First-principles data

Within r2SCAN, monoclinic LiPb₂PdO₆ [#14] is found to have a colour CIELAB (L*) of 59, a colour CIELAB (a*) of -4, a colour CIELAB (b*) of -2 and a colour CIELAB (C*) of 5. cubic MgGa₅O₈ [#216] was studied in r2SCAN, where its colour CIELAB (L*) equals 30, its colour CIELAB (a*) equals 34, its colour CIELAB (b*) equals 12 and its colour CIELAB (C*) equals 36. Within r2SCAN, orthorhombic Sr₃Ni₆As₄P₂ [#71] is found to have a colour CIELAB (L*) of 73, a colour CIELAB (a*) of 0.00, a colour CIELAB (b*) of 12 and a colour CIELAB (C*) of 12. trigonal Co₂Pd [#164] was studied in r2SCAN, where its colour CIELAB (L*) equals 87, its colour CIELAB (a*) equals 2, its colour CIELAB (b*) equals 3 and its colour CIELAB (C*) equals 3. Within r2SCAN, rhombohedral ThNi₂Zn [#166] is found to have a colour CIELAB (L*) of 82, a colour CIELAB (a*) of -2, a colour CIELAB (b*) of 6 and a colour CIELAB (C*) of 6. Within r2SCAN, orthorhombic Ba₂PtGe [#38] is found to have a colour CIELAB (L*) of 69, a colour CIELAB (a*) of -6, a colour CIELAB (b*) of 0.00 and a colour CIELAB (C*) of 6. Within r²SCAN+rVV10, monoclinic In₃Te₂Se₂ [#12] is found to have a colour CIELAB (L*) of 64, a colour CIELAB (a*) of 3, a colour CIELAB (b*) of -11 and a colour CIELAB (C*) of 11. Within r2SCAN, tetragonal Dy₂Pd₂Cd [#127] is found to have a colour CIELAB (L*) of 75, a colour CIELAB (a*) of 3, a colour CIELAB (b*) of 2 and a colour CIELAB (C*) of 4.